Simulation summary

SevenNet-l3i5 (machine-learned potential) gives ZrFeH (Pmma) a formation energy from the elements of -0.31 eV atom⁻¹.